Formula, Space group, Case, Method, Remark, Result
Pt4Ni3Ga, I4/mmm, "(100) surface, 9.6 Å film", r2SCAN, doubtful, work function 5.04 eV
Ag5Cu2 intermetallic, C2/m, "neutral Ag self-interstitial (Ag_i), 35-atom cell", GAM, -, density of states within about 0.4 eV of the Fermi level 0.277 states/eV per atom